Simulation summary

Task: estimate the r2SCAN+rVV10 result for Pt₇Cu₅(031) surface (Pmm2, #25).
Answer: surface energy 2.08 J/m²

Q: What does r2SCAN+U give for the (010) surface of LiMgAsO4 (Pnma)?
A: The surface energy is 0.82 J/m².

Task: estimate the DFT (r2SCAN) result for Ti₅Re₄Al(001) surface (P4/mmm, #123).
Answer: surface energy 1.91 J/m²

Q: What does DFT (r2SCAN) give for the (10-11) surface of PbAs2O6 (P-31m)?
A: The surface energy is 0.57 J/m².

Q: What does DFT (r2SCAN) give for Y₃Pt(110) surface (Pnma, #62)?
A: The surface energy is 1.17 J/m².

Task: estimate the r2SCAN+rVV10 result for sulvanite-type copper vanadium telluride(111) surface (remark: may be polar).
Answer: surface energy 0.69 J/m²

Task: estimate the DFT (r2SCAN) result for dolomite-type BaSn(BO₃)₂(101̄7) surface.
Answer: surface energy 0.85 J/m²

Task: estimate the r2SCAN+rVV10 result for Ag₂CdSnSe₃S(001) surface (Cm, #8).
Answer: surface energy 0.34 J/m²

Q: What does DFT (r2SCAN) give for Hf₄MoIr₃(211) surface (Im3̄m, #229)?
A: The surface energy is 2.40 J/m².

Task: estimate the DFT (r2SCAN) result for the (11-20) surface of CdAl2O4 (R-3).
Answer: surface energy 1.16 J/m²

Task: estimate the r2SCAN+rVV10 result for Tc₃Tl₂S₂(001) surface (C2/m, #12).
Answer: surface energy 0.74 J/m²

Task: estimate the DFT (r2SCAN) result for BaCa₂MgSi₂O₈(011̄1) surface (P3̄, #147).
Answer: surface energy 1.11 J/m²

Q: What does DFT (r2SCAN) give for the (0001) surface of Ba2AsCl (R-3m)?
A: The surface energy is 0.32 J/m².

Q: What does DFT (r2SCAN) give for Sr₂Cu₁₅Zn₂(112̄3) surface (R3̄m, #166)?
A: The surface energy is 1.19 J/m².

Q: What does r2SCAN+rVV10 give for ordered Hg₀.₂Zn₀.₈Se(112̄3) surface (R3m, #160)?
A: The surface energy is 0.53 J/m².

Q: What does r2SCAN+rVV10 give for Sc₄TeS₂(130) surface (Cmcm, #63)?
A: The surface energy is 0.88 J/m².